a-In-Zn-O (cation ratio In:Zn = 5:1), O atom (bonded to 4 In at 2.08 to 2.27 Å), defect-free, quenched sample 5; r2SCAN with semicore states (remark: such values missed their lab check; a learned potential made the glass; the sign means little, as η is near 1); oxygen-17 quadrupolar coupling C_Q: -2.60 MHz
amorphous oxide with a metal composition of In:Ga:Zn = 1:2:1, O atom (bonded to 2 Ga and 1 Zn; to 2 Ga and 2 Zn without the defect; 1.80 Å from the defect) at an O vacancy holding two H (charge +2; as one H on metal and a hydroxyl; the missing O was bonded to 2 Ga and 1 Zn; nearest metals Ga at 1.6 Å, Zn at 2.7 Å, Ga at 2.8 Å, Ga at 2.8 Å and Ga at 3.1 Å); DFT-r2SCAN (remark: such values missed their lab check; a learned potential made the glass; the sign means little, as η is near 1); oxygen-17 quadrupolar coupling C_Q: -3.66 MHz; electric-field-gradient (EFG) asymmetry η: 0.96